First-principles data

Formula, Space group, System, Method, Density of states within about 0.2 eV of the Fermi energy [states/eV per atom], Fermi-surface average of vF [10⁵ m/s], Energy relative to the unstrained structure [meV per atom], Applied uniaxial stress (σ > 0 for tension) [GPa]
V2IrC, R3m, +1% uniaxial strain along [11-20], SOGGA, 0.571, 3.089, 1.489, 4.166